Calculated properties

r2SCAN predicts that an O vacancy with added 2 H near the interface of SiO2 on Si0.5Ge0.5(001) strained to Si (at a depth of 0.3 Å in the Si0.5Ge0.5 from interface 1) (remark: one site in one model; shallow levels aren't counted) has a stable charge from the valence band maximum to the conduction band minimum of Si0.5Ge0.5 of 0.00 e.